DFT results

compound, symmetry, method, smallest commensurate supercell area on Si(001) with at most 2% strain [Å²], misfit strain for the best simple lattice match to Si(001) [%]
HfMnGe, Pnma, r²SCAN, 30, 1.0